amorphous InGaZnO4, O vacancy holding one H (charge 0; as H on metal; the missing O was bonded to 1 Ga and 2 Zn; nearest metals Zn at 1.9 Å, Ga at 1.9 Å, Zn at 2.2 Å, Ga at 2.8 Å and Zn at 2.9 Å) | HSE06 hybrid DFT (remark: not checked against measurements; a learned potential made the glass; the structure isn't a minimum in HSE06) | energy measured from the midpoint of the two neighbouring charge states' energies (never thermodynamically stable if positive): 1.48 eV
In-Ga-Zn oxide (amorphous, 1:3:2 metal atomic ratio), O vacancy holding one H (charge 0; as H on metal; the missing O was bonded to 2 Ga and 1 Zn; nearest metals Ga at 1.7 Å, Zn at 2.0 Å, Ga at 2.8 Å, Ga at 3.3 Å and Ga at 3.3 Å) | HSE06 hybrid DFT (remark: not checked against measurements; a learned potential made the glass; it may ionize in a larger cell) | energy measured from the midpoint of the two neighbouring charge states' energies (never thermodynamically stable if positive): 0.63 eV
a-GaZnO (Ga:Zn = 2:1), O vacancy (charge +1; the missing O was bonded to 2 Ga and 1 Zn; nearest metals Ga at 1.8 Å, Zn at 2.4 Å, Ga at 3.0 Å, Ga at 3.1 Å and Ga at 3.2 Å) | HSE06 hybrid DFT (remark: not checked against measurements; a learned potential made the glass) | energy measured from the midpoint of the two neighbouring charge states' energies (never thermodynamically stable if positive): 0.18 eV
a-GaZnO (Ga:Zn = 1:1), O vacancy holding one H (charge 0; as H on metal; the missing O was bonded to 3 Ga; nearest metals Ga at 1.8 Å, Ga at 1.9 Å, Ga at 2.3 Å, Zn at 3.1 Å and Zn at 3.2 Å) | HSE06 hybrid DFT (remark: not checked against measurements; a learned potential made the glass) | energy measured from the midpoint of the two neighbouring charge states' energies (never thermodynamically stable if positive): 1.55 eV
In-Ga-Zn oxide (amorphous, 1:1:2 metal atomic ratio), O vacancy (charge +1; the missing O was bonded to 2 In and 2 Zn; nearest metals Zn at 1.7 Å, In at 2.3 Å, In at 2.8 Å, Zn at 3.1 Å and Ga at 3.1 Å) | HSE06 hybrid DFT (remark: not checked against measurements; a learned potential made the glass; it may ionize in a larger cell) | energy measured from the midpoint of the two neighbouring charge states' energies (never thermodynamically stable if positive): 0.37 eV
amorphous In-Ga oxide (In:Ga = 1:5), O vacancy holding one H (charge 0; as H on metal; the missing O was bonded to 1 In and 2 Ga; nearest metals Ga at 1.9 Å, In at 2.1 Å, Ga at 2.1 Å, Ga at 3.1 Å and Ga at 3.6 Å) | HSE06 hybrid DFT (remark: not checked against measurements; a learned potential made the glass) | energy measured from the midpoint of the two neighbouring charge states' energies (never thermodynamically stable if positive): 0.53 eV
a-GaZnO (Ga:Zn = 1:2), O vacancy (charge +1; the missing O was bonded to 1 Ga and 2 Zn; nearest metals Ga at 1.9 Å, Zn at 2.2 Å, Zn at 2.3 Å, Zn at 3.3 Å and Zn at 3.4 Å) | HSE06 hybrid DFT (remark: not checked against measurements; a learned potential made the glass) | energy measured from the midpoint of the two neighbouring charge states' energies (never thermodynamically stable if positive): 0.44 eV
In-Ga-Zn oxide (amorphous, 3:1:1 metal atomic ratio), O vacancy (charge +1; the missing O was bonded to 3 In and 1 Zn; nearest metals In at 2.1 Å, In at 2.3 Å, Zn at 2.6 Å, In at 2.7 Å and Zn at 2.9 Å) | HSE06 hybrid DFT (remark: not checked against measurements; a learned potential made the glass; it may ionize in a larger cell) | energy measured from the midpoint of the two neighbouring charge states' energies (never thermodynamically stable if positive): 0.03 eV